Computed values

| compound | system | functional | remark | Bader charge of the reacting Ti atom at the transition state [e] | Bader charge of the reacting N atom at the transition state [e] | Bader charge of the reacting Mo atom at the transition state [e] | Bader charge of the reacting Cl atom at the transition state [e] |
|---|---|---|---|---|---|---|---|
| clean (100) surface of TiN | reaction [C6H6N]* + MoCl5 → Cl* + [C6H6N]MoCl4 at a full inhibitor layer of aniline (bound by aniline → C6H6N* + ½ H2; 4.5 per nm²), surface cell area 1.78 nm² | r2SCAN+rVV10 | other bonds change too | 1.93 | -1.29 | 1.76 | -0.62 |